Computed values

B3LYP-D4/C-PCM run on the third intermediate in the aqueous oxidation of the Zn-Te bond of Zn(OH)(H2O)2-TeH (a cluster model of ZnTe) by Br2, 3 further explicit waters, etchant at 1 mol/L, multistep oxidation; at this point: with the bond whole and no new group other than water on the metal after the oxidant has split finished: Zn-Te distance (bond to the leaving group) = 2.686 Å